DFT results

We ran HSE06@PBE on a sheet of GaAsP2Se6 in R3 (1 layer) and found that its ionization energy is 5.5 eV.
When the (110) surface plane of ScInN2 in P4/mmm (d_slab = 11.4 Å) is calculated with LAK, the ionization energy is 3.9 eV.
We ran r2SCAN meta-GGA on the (100) surface plane of HgMg4Te5 in I-4 (d_slab = 20.4 Å) and found that its ionization energy is 5.8 eV.
When the (010) surface of InGa2Al2As5 in Cm (8.2 Å film) is calculated with PBE+D3, the ionization energy is 5.1 eV.
We ran DFT-LDA on the (11-20) surface plane of MgZn4S5 in R3m (d_slab = 5.8 Å) and found that its ionization energy is 6.2 eV.
When the (001) surface plane of alpha-cristobalite germania (d_slab = 5.4 Å) is calculated with PBE0@PBE, the ionization energy is 9.9 eV.
We ran r2SCAN meta-GGA on the (11-20) surface plane of Ga4P2AsSb in R3m (d_slab = 4.0 Å) and found that its ionization energy is 5.5 eV.
When the (110) surface plane of zinc-blende SnGe (film thickness: 10.8 Å, termination: H) is calculated with MS2, the ionization energy is 4.6 eV.
We ran DFT (PBE) on a (010) film of YScInN3 (around 7 Å in thickness, indices relative to the ordered structure's axes) and found that its ionization energy is 3.9 eV.
When a sheet of TiSn2S6 in C2/m (1 layer) is calculated with PBE+D3(BJ), the ionization energy is 6.4 eV.
When a (100) film of Ga4AlP5 (film thickness ~9 Å, {310}-oriented with respect to the parent cubic axes, In in place of the outermost Ga) is calculated with RPBE+D3+SOC, the ionization energy is 4.4 eV.
When the (001) surface plane of rutile tin dioxide in P4_2/mnm (d_slab = 4.9 Å) is calculated with revPBE+D3(BJ), the ionization energy is 6.2 eV. When SnO2 (P42/mnm) is measured, the ionisation energy is 7.9 eV (valence band maximum relative to vacuum).